{"formula": "Ti5TaAl2C4", "sg": "P-3m1", "case": "neutral Al-on-Ti antisite (site 2 of 3), 48-atom cell", "xc": "DFT-r2SCAN", "average DOS within approximately ±0.4 eV of the Fermi level [states/eV per atom]": 0.333}